DFT results

Within r2SCAN+rVV10, the reaction O-H* + Ru(acac)3 → O-Ru(acac)2* + Hacac (Ru(acac)3 = tris(acetylacetonato)ruthenium) at a full inhibitor layer of acetic acid (bound by AcOH + OH* → C2H3O2* + H2O; 3.4 per nm²), less one molecule per cell, on amorphous SiO2 with 4.1 OH/nm² (1.45 nm² surface unit cell) (remark: not checked against measurements; one patch of a glass that a learned potential made; the slab has a lower form; the top may be a constrained point on the way into the layer) is found to have a transition-state level, with the zero of energy at the separated reactants of 0.49 eV.